Compound	Symmetry	experimental value	Theory	Enthalpy of formation [eV atom⁻¹]
CsK3O2	R-3m	-	DFT-HSE06	-0.93
SnGeS2	Pm	-	optB86b-vdW	-0.42
NH4Cl (ammonium chloride)	P-43m, No. 215	NH4Cl (solid, Pm-3m): formation enthalpy = -75.4 kcal/mol (298 K)	DFT-r2SCAN	-0.66
Au1 Br6 Cs2 In1	Fm-3m, No. 225	-	DFT-r2SCAN	-1.25
Li4 Sn1	I-42d, No. 122	-	DFT-r2SCAN	-0.36
Ba2 O5 W1	I4mm, No. 107	-	DFT-r2SCAN	-2.83
Er1 Fe4 P2	P42/mnm, No. 136	-	DFT-r2SCAN	-0.66
I1 Mn2 P1	P-3m1, No. 164	-	r2SCAN+rVV10	-0.63
Rb1 Se2 Sm1	R-3m, No. 166	-	DFT-PBE	-1.74
Al1 Cu1 Ge1 S4	Imma, No. 74	-	DFT-r2SCAN	-0.69
Ga1 Lu1 Mn1	Amm2, No. 38	-	DFT-r2SCAN	-0.49
Rb3 Se4 V1	I-43m, No. 217	-	r2SCAN+rVV10	-1.21
La2ThGeSe3	Cc	-	r2SCAN+rVV10	-1.89
Se3 Sn1 Ti1	Pnma, No. 62	-	r2SCAN+rVV10	-0.96
C1 N6 O20 Pr10 Si6	P1, No. 1	-	DFT-r2SCAN	-2.96
Al2 C12 Sr3	P-6m2, No. 187	-	r2SCAN+rVV10	-0.15